Computed values

formula & space group & system & theory & remark & Fermi contact hyperfine parameter a of ¹¹⁵In [MHz] & axial hyperfine parameter b for indium-115 (with A∥ = a + 2b) [MHz] \\
\hline
bixbyite In2O3 & Ia-3 & complex formed by a Mg dopant on an In site and a Sn dopant on an In site, charge +1, spin 1/2, on the In site with 6 O at a mean 2.18 Å and the In site with 6 O at a mean 2.19 Å, about C1 symmetry, nucleus: In with 6 O at 2.13 to 2.27 Å, 4.64 Å from the atom with the most spin & PBEsol on HSE06 geometries & the isotropic part lacks core polarization & -79.2 & 5.29 \\